With DFT (PBEsol), we obtain for Mo on Ga's site in α-Ga2O3 (space group R-3c) (charge +3) a d(Mo–O) for the 3 closest O atoms of 1.81 angstrom, a longitudinal force constant ΦL(Mo–O) for the 3 O atoms nearest to Mo of 20.0 eV/Å², a Mo–O distance (4th to 6th nearest O atoms) of 2.04 angstrom and a bond-stretching force constant k between Mo and its 4th through 6th closest O atoms of 3.8 eV/Å². Calculations on Y/Ti co-doped o-HfO2 (nonpolar Pbcn, 6.25 cation% Y, 3.12 cation% Ti, 1.56% of O sites vacant for charge compensation) (stress-free, one quasi-random Hf29Y2TiO63 cell) with HSE06 on r2SCAN+rVV10 geometries (remark: not checked against measurements) yield a highest occupied level relative to that of the polar Pca2_1 phase, aligned at the anions of -0.36 eV and an anion-aligned conduction band edge, with the polar Pca21 phase's conduction band edge as zero of 0.35 eV.